First-principles data

Calculations on orthorhombic VWO4 in Pna21, #33 with r2SCAN+U yield a mean electron mass of 1.90 m_e.